DFT results

Q: What does scalar-relativistic r²SCAN give for an isolated pair of neutral Ga and Nb atoms (lowest electronic state found)?
A: The energy gap between the two lowest electronic configurations found at 1.6 Å is 0.61 eV, the energy gap between the two lowest electronic configurations found at 1.8 Å is 0.28 eV, the energy gap between the two lowest electronic configurations found at 2 Å is 0.16 eV, the energy gap between the two lowest electronic configurations found at 2.2 Å is 0.43 eV and the energy gap between the two lowest electronic configurations found at 2.4 Å is 0.63 eV.

Task: estimate the rev-vdW-DF2 result for the band of the symmetric Ge-H stretch of GeH3 bonded to Si (one mode per cell) at the reacting site after the step Ge2H6(g) → GeH3* + GeH3* (at neighbouring atoms of two dimers in one row (bare Si and bare Ge)) on Si(001)-(2×1):H surface (termination intact outside the sites involved) (2.4 nm² cell) (remark: the product may have lower forms).
Answer: wave number (harmonic) 2039 cm⁻¹

Task: estimate the r²SCAN-D4/SMD//B3LYP-D4 with 12 explicit outer waters result for the complexation reaction [In(H2O)6]³⁺ + C4H4O6²⁻ = [In(C4H4O6)(H2O)4]⁺ + 2 H2O in water (ligand, in any protonation state: L-tartrate) (remark: the same calculation in ωB97M-V/SMD missed its lab check; the method's mean absolute error on like measurements is 1.9 log units).
Answer: log10 of the stability constant at 25 °C 4.9

Task: estimate the LDA result for monoclinic P21/c Hf0.5Zr0.5O2 with 6.25% Si substitution on the cation sublattice and 3.12% uncompensated vacancies on the O sublattice (stress-free, one quasi-random Hf15Zr15Si2O62 cell) (remark: not checked against measurements).
Answer: ε_r^S (static, mean) 19.3, direction-averaged optical permittivity 5.51, lowest principal static κ at fixed strain 16.6, intermediate principal clamped static permittivity ε^S 19.8 and largest principal static relative permittivity ε^S 21.6

Task: estimate the HSE06 result for oxygen vacancy in amorphous In–Zn–O (In:Zn = 1:5) (150-atom sample no. 2) (remark: a learned potential made the glass; not checked against measurements; a lower path may be missing).
Answer: long-range migration barrier from the lowest-energy site, charge state +2 1.79 eV

Task: estimate the HSE06 result for Ru on Al's site in YAG (Y3Al5O12) (Ia-3d) (on the 16a site with 6 O neighbours at a mean 1.92 Å).
Answer: ZPL of the conduction-band-to-defect transition (initial charge state +1) 3.33 eV, lattice relaxation energy for electron capture by the +1 charge state 0.91 eV, average phonon energy for electron capture in charge state +1 83 meV, lower-bound estimate of the Huang–Rhys parameter S for electron trapping in charge state +1 10.9, classical electron capture barrier for charge state +1 1.63 eV and photoluminescence peak energy for radiative recombination of a conduction-band electron with the defect in charge state +1 2.43 eV

Q: What does r²SCAN + T-matrix and Boltzmann transport give for an Al substitutional on Mg (Al_{Mg}) in MgO (charge +1, no free-carrier scattering, 1e20 defects/cm³) (remark: this method missed its lab check on dopants that give free carriers; the defect's scattering is probably a little low)?
A: The lattice thermal conductivity suppression (1 − κ_L/κ_L,0) at 300 K is 7.2 % and the additional thermal resistivity at 300 K is 1.4 m K/kW.

Q: What does r²SCAN+rVV10 give for the reaction [C4H9O3P]H* + HfCl4 → [C4H9O3P]HfCl3* + HCl at a full inhibitor layer of butylphosphonic acid (bound by BuPO3H2 + OH* → PC4H10O3* + H2O; 3.3 per nm²), less one molecule per cell, on amorphous HfO2 with 6.7 OH per nm² (1.19 nm² cell) (remark: one patch of a glass that a learned potential made; the reference layer relaxed to a lower form)?
A: The H–Cl distance of the forming or breaking bond in the activated complex is 1.41 Å, the Hf–O distance of the forming or breaking bond in the activated complex is 2.19 Å, the O–H distance of the forming or breaking bond in the activated complex is 1.43 Å and the Hf–Cl distance of the forming or breaking bond in the activated complex is 2.85 Å.

Q: What does PBEsol + non-self-consistent spin-orbit coupling on rescaled r²SCAN geometries give for a freestanding [110]-oriented nanowire, 0.8 nm in diameter, of RhAl (No. 221) (16 atoms per repeat, as Al8Rh8)?
A: The Fermi-level DOS per atom is 0.390 states/(eV atom).

Q: What does scalar-relativistic r²SCAN give for a neutral Be atom interacting with a neutral F atom in vacuum (lowest electronic state found, classical scattering by the repulsive part of the potential, by centre-of-mass energy) (remark: not checked against measurements)?
A: The σ_m at 100 eV is 1.15 Å², the σ_m at 300 eV is 0.527 Å², the σ_m at 1000 eV is 0.177 Å² and the σ_m at 3000 eV is 0.0559 Å².

Task: estimate the r²SCAN+rVV10 result for a 5-atom In cluster on Ta(110) (lowest form found, unreacted with the surface) (remark: this method missed its lab check).
Answer: energy gain per atom on clustering of isolated adatoms (positive if clustering is favourable) 0.25 eV, dissociation energy for loss of one atom as an isolated adatom 0.37 eV, energy released per atom on forming the adsorbed cluster from free gas-phase atoms (positive if exothermic) 3.42 eV and splitting energy into 3-atom + 2-atom adsorbed clusters 0.54 eV

Task: estimate the RPBE//rev-vdW-DF2 result for Rh–Cl bond scission in RhCl* to give Rh* and Cl* on Si-modified Rh(211) (23.4 Si adatoms per nm²) (1.07 nm² cell) (remark: the layer has a lower arrangement that the search missed; the surface itself rearranges; the layer rearranges into a lower form than its reference; only an estimate, as no saddle converged; a reactant or product has no intact minimum; the top lies below the separated reactants or products).
Answer: difference in gas-referenced transition-state energy between the covered and clean surfaces (covered − clean) -2.02 eV

Task: estimate the B3LYP-D4/C-PCM with no outer waters result for [Ce(C2H4NO2)(OH)(H2O)5]⁺(aq) (distorted dodecahedral, doublet, ligand bound by 1 amine N and 1 carboxyl O; ligand, in any protonation state: glycinate).
Answer: highest harmonic vibrational frequency 3845 cm⁻¹

Q: What does optB88-vdW on rev-vdW-DF2 geometries give for an ordered monolayer of the silanetriol C7H10O3Si (O-H* + R-Si(OH)3 → O-Si(OH)2R* + H2O, R = benzyl) on α-cristobalite SiO2(101) with 4.9 Q³ silanols per nm² (2.45 molecules per nm², 1 per cell) (remark: not checked against measurements; the silanes aren't cross-linked)?
A: The SAM formation energy per molecule vs the unfunctionalized surface and gas-phase precursor (negative if exothermic) is -1.35 eV.

Q: What does LAK ΔSCF on r²SCAN geometries give for a W atom (bonded to 2 O at 2.10 to 2.33 Å and 8 W at 2.70 to 3.29 Å; in the electrode's outer plane) in a stack of amorphous HfO2 layer contacted on both sides by W(110) (remark: atoms' shifts narrowly missed their lab check; one small model of the interface; the stack has a lower, rebuilt form)?
A: The W 4f7/2 binding energy relative to the Fermi level, calibrated to one measured line is 31.58 eV and the W 4f core-level shift relative to the mean binding energy inside the electrode is 0.42 eV.

Task: estimate the CCSD(T)//PBE0-D3(BJ) result for the gas-phase reaction InMe2(nPr) → InHMe2 + propene (remark: not checked against measurements).
Answer: enthalpy change of the reaction at 298 K 92.1 kJ/mol

Task: estimate the HSE06 result for an interstitial Cl atom (Cl_{i}) in In4AsP3 (No. 215) (an ordered alloy).
Answer: nearest-neighbor Cl-P distance (charge state +1) 2.12 Å

Q: What does DD-r²SCAN give for a C–Al defect pair (C_{O}–Al_{Hf}) in HfZrO4 (No. 7) (an ordered alloy, in its lowest form at each charge) (remark: not checked against measurements)?
A: The lowest of the three principal elastic dipole components, charge +3, Fermi level pinned to the VBM (positive = lattice dilation) is 1.2 eV, the intermediate principal value of the elastic dipole tensor (positive = expansive) for charge state +3, Fermi level at the VBM is 6.2 eV and the largest principal value of the elastic dipole tensor in charge state +3 with the Fermi level at the VBM (positive for lattice expansion) is 10.0 eV.

Task: estimate the RPBE result for Br2 adsorbed on bare Cu(111) (coverage 1.14 per nm², reacted: split into 2 × Br (on Cu), 1 Br-Br bond opened).
Answer: closest bonding distance of adsorbate Br to surface Cu 2.54 Å

Q: What does rev-vdW-DF2//r²SCAN+rVV10 give for the reaction [C5H9O2]* + Ru(EtCp)2 → EtCp* + [C5H9O2]Ru(EtCp) (Ru(EtCp)2 = bis(ethylcyclopentadienyl)ruthenium) at a full inhibitor layer of pivalic acid (bound by tBuCOOH + NH2* → C5H9O2* + NH3; 3.4 per nm²) on amorphous Si3N4 with 4.3 NH2 and 4.3 NH per nm² (1.16 nm² cell) (remark: not checked against measurements; from a constrained structure, not a true saddle; its edge-sharing tetrahedra may be unusually reactive; one patch of a glass that a learned potential made; other bonds change too; the slab has a lower form)?
A: The TS energy relative to separated reactants is 8.62 eV and the ΔE‡ (from the adsorbed state) is 9.19 eV.

Q: What does r²SCAN on HSE06 geometries give for a Rh substitutional on Ga (Rh_{Ga}) in InGaZnO4 (No. 10) (Ga and Zn ordered in rows, charge +1, spin 1/2, about Cs symmetry, nucleus: Rh with 5 O at 1.86 to 2.05 Å, part of the defect and with the most spin) (remark: transition-metal guests' couplings missed their lab check; the orbital term is left out, and may be large)?
A: The isotropic ¹⁰³Rh hyperfine coupling a is 47.6 MHz and the axial ¹⁰³Rh hyperfine coupling b (A∥ = a + 2b) is 21.6 MHz.

Q: What does ωB97M-V/SMD//B3LYP-D4 with 12 explicit outer waters give for [MoF5(H2O)] in water (octahedral, doublet)?
A: The Σq_IAO(outer H2O) is 0.32 e.

Task: estimate the RPBE + Boltzmann transport with electron-phonon scattering result for La3Ga (No. 221) (remark: the same calculation in r2SCAN missed its lab check; the lattice has imaginary phonons at 295 K in one or more functionals; the mean free path is too short for Boltzmann transport to be reliable; the phonons aren't converged).
Answer: phonon contribution to the electrical resistivity at 295 K 165 μΩ cm and carrier mean free path of the electrons at 295 K, as the ρλ product over the electron-phonon resistivity 0.700 nm

Task: estimate the r²SCAN-D4//ωB97X-D3(BJ) result for the reactant complex of the gas-phase reaction MoCl5 + SiF(OH)(OSiH3)2 → Mo(OSiF(OSiH3)2)Cl4 + HCl (doublet; second reactant: a molecular model of a silanol beside a fluoride; surface modeled: silica) (remark: not checked against measurements).
Answer: H(298 K) − ΣH(free reactants, 298 K) -61.3 kJ/mol

Task: estimate the transition-state theory on rev-vdW-DF2//r²SCAN+rVV10 (no better than guessing on published processes) result for the initial uptake of dicarbonyl(cyclopentadienyl)(ethyl)ruthenium with no inhibitor on bare Ru(0001) versus amorphous Al2O3 with 7.2 OH per nm² (precursor at 10 Pa) (remark: this method missed its lab check on sticking probabilities; first steps on ideal surfaces, not a film's selectivity; one patch of a glass that a learned potential made; the slab has a lower form; this approach missed its lab check on selectivity; uptake on Al2O3 may be too high; uptake on Ru(0001) may be too high).
Answer: log10 of the uptake rate ratio of Ru(0001) to Al2O3 at 150 °C 11.6, log10 of the uptake rate ratio of Ru(0001) to Al2O3 at 250 °C 10.5 and log10 of the uptake rate ratio of Ru(0001) to Al2O3 at 350 °C 9.8

Q: What does r2SCAN give for Au on Ga's site in beta-Ga2O3 (C2/m) (octahedral Ga site, charge +2)?
A: The d(Au–O) to the closest O atom is 1.99 Å, the Au–O stretching force constant for the nearest O atom is 15.3 eV/Å², the gold–oxygen separation for the 2nd through 4th closest neighboring oxygen atoms is 2.00 Å, the bond-stretching force constant between gold and each of its 2nd to 4th closest oxygen atoms is 14.2 eV/Å², the d(Au–O) for the 5th–6th nearest O atoms is 2.03 Å and the radial spring constant between gold and the 5th to 6th closest oxygen atoms is 12.1 eV/Å².

Q: What does r2SCAN give for the 102 O atoms in amorphous oxide with a metal composition of In:Ga:Zn = 2:3:1 (defect-free, quenched sample 2) (remark: not checked against measurements; a learned potential made the glass)?
A: The SD over atoms of the O 1s chemical shift (initial state) is 0.38 eV, the most negative initial-state O 1s XPS chemical shift from the mean binding energy is -1.10 eV and the highest O 1s binding energy shift from the atoms' average in the initial-state approximation is 1.00 eV.

Q: What does RPBE give for an O vacancy close to the interface of polar 4H-SiC surfaces with nitrided SiO2 (0.4 Å into the amorphous SiO2 from interface 1, the Si face, (0001), of 4H-SiC against nitrided SiO2, total charge 0, reaction: Si-Si + H2O → Si-OH + H-Si) (remark: one path at one site in one model; may include a change elsewhere in the stack; an end point may not be fully relaxed; not checked against measurements)?
A: The E_a,fwd is 1.14 eV, the activation energy of the reverse reaction is 1.65 eV and the reaction energy is -0.51 eV.

Task: estimate the PBEsol + Landauer transport result for the bcc Mo(110) / AlAu2-terminated P21/m AuAl(101) junction (listed from the bottom up, matched at 13:3 surface cells, strained by up to 1.7%, each crystal's close-packed rows turned from the last one's by 6°) (remark: the same calculation in r2SCAN missed its lab check on sharp joins of pure metals; an idealized interface; may not be converged; a lower structure may exist).
Answer: RA 2.22 fΩ m², mean electron reflectance for upward incidence from the lower Mo 75.3 %, mean backscattering probability for electrons from the upper AuAl 53.7 % and specific Landauer conductance (per unit area) 0.2909 ×10¹⁵ S/m²

Q: What does rev-vdW-DF2//r²SCAN+rVV10 give for the reaction Mo(cht)(CO)3 → Mo(cht)(CO)2* + CO* (Mo(cht)(CO)3 = tricarbonyl(cycloheptatriene)molybdenum) at a full inhibitor layer of butanethiol (bound by BuSH → C4H9S* + ½ H2; 5.6 per nm²) on clean TiN(100) (1.78 nm² cell) (remark: not checked against measurements; from a constrained structure, not a true saddle; its electronic state is in doubt; the reference layer relaxed to a lower form)?
A: The TS energy relative to separated reactants is 7.00 eV, the ΔE‡ (from the adsorbed state) is 7.39 eV and the inhibitor-induced shift in transition-state energy (inhibited minus uninhibited surface, each at its best site) is 7.58 eV.

Task: estimate the PBE0-D3(BJ)//ωB97X-D3(BJ) result for the gas-phase dissociative ionization e⁻ + aniline → C6H6N (SMILES [NH]c1ccccc1) + H⁺ + 2 e⁻.
Answer: thermodynamic threshold (T = 0 K) 17.42 eV

Task: estimate the PBEsol + non-self-consistent spin-orbit coupling on rescaled r²SCAN geometries result for a freestanding [010]-oriented nanowire, 0.86 nm in diameter, of PtSi (No. 62) (14 atoms per repeat, as Pt7Si7, 300 K, current along the wire) (remark: not checked against measurements; partly reconstructed from the ideal cut).
Answer: ballistic conductance G_b 3.12 G₀, G_ballistic/A 0.417 ×10¹⁵ S/m², conductance per unit cross section relative to bulk in the ballistic limit 1.02 and conductivity relative to bulk at the same constant relaxation time 0.638